Calculated properties

With DFT-LDA, we obtain for ordered GeSe₀.₇₅S₀.₂₅ in P-1, No. 2 an effective mass of electrons of 0.17 m0.
Calculations on ordered ScIn₀.₅Ga₀.₅Se₃ in R3, No. 146 with MS2 yield an effective mass of electrons of 0.28 m0.